Computed values

- CuPbSeF (P4/nmm): r²SCAN crystal density 8.31 g/cm^3, energy above the convex hull of competing phases 23 meV atom⁻¹, energy of cohesion 3.69 eV per atom
- TlCsO2 (P6_3/mmc): r2SCAN+rVV10 crystal density 8.54 g/cm^3, energy above the convex hull of competing phases -17 meV atom⁻¹, energy of cohesion 3.35 eV per atom
- NaAu3Sn2 (C2/c): r²SCAN crystal density 8.78 g/cm^3, energy of cohesion 3.11 eV per atom, N(E_F) 0.22 per eV per atom
- Bi2NiMn2 (P-4m2): r²SCAN crystal density 9.16 g/cm^3, energy of cohesion 3.18 eV per atom, N(E_F) 0.315 per eV per atom
- Cu2SiSe3 (Cc): r²SCAN crystal density 5.25 g/cm^3, energy above the convex hull of competing phases 18 meV atom⁻¹, energy of cohesion 3.69 eV per atom [lab value: density = 5.15 g/cm³ (β, monoclinic)]
- AlOHF2 (C2/c): r²SCAN crystal density 3.19 g/cm^3, energy above the convex hull of competing phases 2 meV atom⁻¹, energy of cohesion 5.05 eV per atom
- UO2Cl2 (I4_122): r2SCAN+U crystal density 2.28 g/cm^3, energy above the convex hull of competing phases 66 meV atom⁻¹ [lab value: UO2Cl2 (Pnma): density = 5.43 g/cm³]
- GaCo4Y (Cmmm): r²SCAN crystal density 7.53 g/cm^3, energy above the convex hull of competing phases 19 meV atom⁻¹, energy of cohesion 4.55 eV per atom, N(E_F) 0.50 per eV per atom
- LiSb (P21/c): GGA-PBE crystal density 4.50 g/cm^3, energy above the convex hull of competing phases 49 meV atom⁻¹, energy of cohesion 2.54 eV per atom, N(E_F) 0.03 per eV per atom
- CoMn(CO3)2 (P21/c): r²SCAN crystal density 3.99 g/cm^3, energy above the convex hull of competing phases 2 meV atom⁻¹, energy of cohesion 5.58 eV per atom
- RuTh2C2 (I4/mmm): r²SCAN crystal density 10.70 g/cm^3, energy of cohesion 7.03 eV per atom
- Tl3VO4 (R3m): r²SCAN crystal density 7.67 g/cm^3, energy above the convex hull of competing phases -34 meV atom⁻¹, energy of cohesion 4.45 eV per atom
- AgLuTe2 (P3m1): r2SCAN+rVV10 crystal density 7.36 g/cm^3, energy above the convex hull of competing phases 40 meV atom⁻¹, energy of cohesion 4.15 eV per atom [lab value: density = 8.06 g/cm³ (trigonal, CuScS2 type, X-ray)]
- Sr3W2O9 (R-3c): r2SCAN+rVV10 crystal density 7.01 g/cm^3, energy above the convex hull of competing phases 63 meV atom⁻¹, energy of cohesion 6.37 eV per atom
- KMnFeF7 (C2/c): r2SCAN+U crystal density 3.15 g/cm^3
- Li5Mn3N4 (P-42m): r²SCAN crystal density 3.68 g/cm^3, energy above the convex hull of competing phases 60 meV atom⁻¹, energy of cohesion 3.62 eV per atom, N(E_F) 0.20 per eV per atom
- Na3W2Mo2O13 (I4/mmm): r²SCAN crystal density 5.77 g/cm^3, energy above the convex hull of competing phases 59 meV atom⁻¹, energy of cohesion 5.57 eV per atom, N(E_F) 0.08 per eV per atom
- Rb3(OH)3·2H2O (P1): r2SCAN+rVV10 crystal density 3.14 g/cm^3, energy above the convex hull of competing phases 10 meV atom⁻¹
- Ga2RhMg3Ho3 (P-62m): r²SCAN crystal density 6.94 g/cm^3, energy above the convex hull of competing phases 28 meV atom⁻¹, N(E_F) 0.70 per eV per atom
- Mg15Ca2Li2 (R-3m): r²SCAN crystal density 1.61 g/cm^3, energy above the convex hull of competing phases 37 meV atom⁻¹, energy of cohesion 1.76 eV per atom, N(E_F) 0.43 per eV per atom
- Zr2Cu3Be14 (R3m): r²SCAN crystal density 4.37 g/cm^3, energy above the convex hull of competing phases -1 meV atom⁻¹, energy of cohesion 4.26 eV per atom, N(E_F) 0.28 per eV per atom
- Nb3CsO6 (P-62m): r²SCAN crystal density 4.90 g/cm^3, energy above the convex hull of competing phases 78 meV atom⁻¹, energy of cohesion 6.28 eV per atom, N(E_F) 0.62 per eV per atom
- Ag6Ge (P6_3/m): r2SCAN+rVV10 crystal density 10.07 g/cm^3, energy above the convex hull of competing phases 69 meV atom⁻¹, energy of cohesion 3.23 eV per atom, N(E_F) 0.27 per eV per atom
- Lu2Ni2Ge (Immm): r²SCAN crystal density 10.51 g/cm^3, energy of cohesion 5.01 eV per atom, N(E_F) 0.62 per eV per atom